Calculated properties

Formula  Space group  System  Method  min. optical phonon freq. at Γ (imag. as negative) [cm^-1]
MnCo4Ga3  R-3m, #166  (0001) in-plane biaxial strain of -2.4%  SevenNet-0 (machine-learned potential)  117.6